r2SCAN meta-GGA run on N2Sr3 (space group C2/m, No. 12), uniaxial strain ε = +1.5% along [100] finished: a-axis lattice constant = 16.18 Å, lattice constant b = 4.040 Å, cell parameter along the c axis = 10.03 Å, D_calc = 4.501 g cm⁻³, average nearest-neighbor distance = 2.563 Å, shortest N–neighbor distance in the first coordination shell = 2.511 Å
r2SCAN-L run on CaScCu2Ge2 (space group P-3m1) finished: N(E) within ~0.2 eV of EF = 0.422 states/eV per atom
r2SCAN meta-GGA run on MgTe2Ti (space group P63/mmc, No. 194) finished: elastic stiffness constant C44 = 43.34 GPa, isotropic Poisson ratio (VRH) = 0.258, polycrystalline longitudinal elastic wave velocity vl = 4.516 km/s, S-wave velocity of the polycrystalline material = 2.579 km/s, θD from the mean sound velocity = 296.2 K
r2SCAN meta-GGA run on Tl2TaSBr5 (space group I4mm) (remark: doubtful) finished: hole effective mass mh* harmonically averaged over directions = 1.363 m₀
PET-OMAD-S (machine-learned potential) run on IrRh6Zn (space group P4/mmm, No. 123) finished: average volume per atom = 13.5 Å^3/atom
DFT (PBEsol) run on La4PdAuSn8 (space group Cm) finished: average volume per atom = 26.6 Å^3/atom
DFT (PBEsol) run on Al2CdO4 (space group Imma, No. 74) finished: bulk modulus B0 = 189 GPa
r2SCAN meta-GGA run on Se8Si3Sn (space group C2, No. 5) finished: average volume per atom = 28.1 Å^3/atom
r2SCANh run on Cl2FeN3SSe (space group P-1, No. 2) finished: largest on-site spin moment = 3.043 μB
PBE0 run on RbMg4Sb3 (space group P4/mmm) (remark: without LO-TO splitting) finished: highest phonon wavenumber at q = 0 (without LO–TO splitting) = 284 1/cm
DFT (PBEsol) run on NNa3O3Se (space group R3c, No. 161), lattice fixed to that of Ag3NO3Se finished: CBM effective mass = 0.43 m₀
HSE06 hybrid DFT run on Cs2TlAlCl6 (space group Fm-3m), +1.5% biaxial strain in the (111) plane (remark: doubtful) finished: CBM effective mass = 0.45 m₀